{"formula": "SiOCH, modeled as methylated amorphous SiO2 with 2.8 Si-CH3 and 1.4 OH per nm²", "case": "reaction O-H* + MoO2Br2 → O-MoO2Br* + HBr, A = 1.45 nm², P = 10 Pa", "xc": "transition-state theory on rev-vdW-DF2//r2SCAN+rVV10", "remark": "this method missed its lab check on sticking probabilities; one patch of a glass that a learned potential made; the slab may have a lower form", "log10 of the net rate per site in s⁻¹, ignoring competing reactions (150 °C)": -3.8, "log10 of the net rate per site in s⁻¹, ignoring competing reactions (250 °C)": -3.3, "log10 of the net rate per site in s⁻¹, ignoring competing reactions (350 °C)": -3.0, "log10 of the net rate per site in s⁻¹, ignoring competing reactions (450 °C)": -2.7}
{"formula": "β-Si3N4(0001) with 6.0 OH/nm² and 6.0 NH/nm²", "case": "reaction C3H9Si* + H2 → C3H10Si + H* at a full inhibitor layer of (dimethylamino)trimethylsilane (bound by SiMe3(NMe2) + H* → SiC3H9* + C2H7N; 2.0 per nm²), A = 1.50 nm², P = 10 Pa", "xc": "transition-state theory on rev-vdW-DF2//r2SCAN+rVV10", "remark": "r2SCAN+rVV10 missed its lab check on layers' densities and losses; the slab has a lower form", "log10 of the net rate per site in s⁻¹, ignoring competing reactions (150 °C)": -27.8, "log10 of the net rate per site in s⁻¹, ignoring competing reactions (250 °C)": -21.9, "log10 of the net rate per site in s⁻¹, ignoring competing reactions (350 °C)": -18.0, "log10 of the net rate per site in s⁻¹, ignoring competing reactions (450 °C)": -15.1}
{"formula": "clean Ru(0001) surface", "case": "reaction [C4H9S]* + HfCp(OMe)3 → OMe* + [C4H9S]Hf(C5H5)(OMe)2 (HfCp(OMe)3 = (cyclopentadienyl)trimethoxohafnium) at a full inhibitor layer of butanethiol (bound by BuSH → C4H9S* + ½ H2; 5.7 per nm²), A = 1.57 nm², P = 10 Pa", "xc": "transition-state theory on optB88-vdW//r2SCAN+rVV10", "remark": "not checked against measurements; from a constrained structure, not a true saddle; the final products' energy is unknown; with estimated vibrations", "log10 of the net rate per site in s⁻¹, ignoring competing reactions (150 °C)": -78.3, "log10 of the net rate per site in s⁻¹, ignoring competing reactions (250 °C)": -64.5, "log10 of the net rate per site in s⁻¹, ignoring competing reactions (350 °C)": -55.1}
{"formula": "amorphous HfO2 with 6.7 OH per nm²", "case": "reaction O-[C4H12NSi]* + HfCp(NMe2)3 → O-Hf(C5H5)(NMe2)2* + [C4H12NSi]NMe2 (HfCp(NMe2)3 = (cyclopentadienyl)tris(dimethylamido)hafnium) at a full inhibitor layer of bis(dimethylamino)dimethylsilane (bound by SiMe2(NMe2)2 + H* → SiC4H12N* + C2H7N; 1.7 per nm²), 1.19 nm² cell, gas at 10 Pa", "xc": "transition-state theory on r2SCAN+rVV10", "remark": "not checked against measurements; a higher saddle may lie on the way; an unconfirmed saddle; one patch of a glass that a learned potential made; other bonds change too; with estimated vibrations", "log10 of the net rate per site in s⁻¹, ignoring competing reactions (150 °C)": -22.9, "log10 of the net rate per site in s⁻¹, ignoring competing reactions (250 °C)": -19.9, "log10 of the net rate per site in s⁻¹, ignoring competing reactions (350 °C)": -17.8}
{"formula": "clean W(110) surface", "case": "reaction Ru(tmm)(CO)3 → Ru(tmm)(CO)2* + CO* (Ru(tmm)(CO)3 = tricarbonyl(trimethylenemethane)ruthenium) at a full inhibitor layer of acetic acid (bound by AcOH → C2H3O2* + ½ H2; 7.4 per nm²), A = 1.48 nm², P = 10 Pa", "xc": "transition-state theory on rev-vdW-DF2//r2SCAN+rVV10", "remark": "not checked against measurements; from a constrained structure, not a true saddle; the final products' energy is unknown; with estimated vibrations", "log10 of the net rate per site in s⁻¹, ignoring competing reactions (150 °C)": -84.3, "log10 of the net rate per site in s⁻¹, ignoring competing reactions (250 °C)": -68.8, "log10 of the net rate per site in s⁻¹, ignoring competing reactions (350 °C)": -58.2}